Computed values

formula & case & method & remark & result \\
\hline
substitutional H on an O site in amorphous indium titanium oxide (In/Ti = 5/1) & averaged over sites & HISS & a learned potential made the glass; not checked against measurements; single trapped electrons weren't searched, and may be lower in hybrids; some of its traps are shallow in r2SCAN, and may ionise in a larger cell; leaves out sites that trap nothing; at some sites another trap is over 1 eV lower & transition level below conduction band (+1/-1) -0.48 eV; transition level below conduction band (+1/-1, after any downhill hop at each charge) -0.54 eV \\
O interstitial in amorphous In-Ga-Zn-O (In:Ga:Zn = 5:1:6) & at a site where it rests at charge 0 as a peroxide ion, with O bonded to In at 2.17 Å, Zn at 2.21 Å, In at 2.55 Å, and O bonded to In at 2.13 Å, In at 2.38 Å, In at 2.41 Å & HSE06 & a learned potential made the glass; not checked against measurements, and a related check on crystals missed; a single hole may be bound too weakly; one site in one model; a lower form of another sort isn't counted & transition level below conduction band (-1/-2) 1.41 eV; transition level above valence band (-1/-2) 0.67 eV \\
substitutional N on the O site in amorphous In-Ga-O (In:Ga = 1:5) & on a host O site, original nearest neighbours Ga (1.86 Å), Ga (1.89 Å) and In (2.08 Å) & r2SCAN & a learned potential made the glass; not checked against measurements, and a related check on crystals missed; the RPA puts such levels lower in energy; one site in one model; includes a lasting rearrangement of the glass & transition level below conduction band (+1/-1) 1.27 eV \\
H interstitial in amorphous In-Sn-Zn-O (In:Sn:Zn = 3:1:2) & structure 6, 145 atoms per cell & HISS & a learned potential made the glass; not checked against measurements & transition level below conduction band (+1/-1, between each charge's most stable site, counting only the hydride at -1) -0.77 eV; transition level below conduction band (+1/-1, between each charge's most stable site) -0.52 eV \\
an O vacancy in amorphous InGaZnO4 of low density (5.24 g/cm³) & mean over 3 sites with 1 Ga + 2 Zn around the O site & HSE06 & a learned potential made the glass; not checked against measurements; the RPA puts such levels lower in energy & transition level below conduction band (+2/0) -0.03 eV \\
H interstitial in amorphous In-Si-Zn-O (In:Si:Zn = 3:1:2) & mean over samples & DD-PBE0 & a learned potential made the glass; not checked against measurements; some of its traps are shallow in r2SCAN, and may ionise in a larger cell & transition level below conduction band (+1/-1, between each charge's most stable site) -0.04 eV \\
rhombohedral BTO & interstitial C (C$_{i}$) & HSE06 & a lower state may be missing; the host's gap is unsure; this method missed its lab check & transition level below conduction band (+2/-1) 0.85 eV; transition level below conduction band (-1/-2) 0.46 eV \\
2H-molybdenum disulphide & interstitial Mg (Mg$_{i}$) & DD-RSH-CAM & a lower state may be missing; a less sure level; may be too deep; a charge may not be stable; this method missed its lab check & transition level below conduction band (+2/+1) 0.39 eV; transition level below conduction band (+1/0) 0.16 eV \\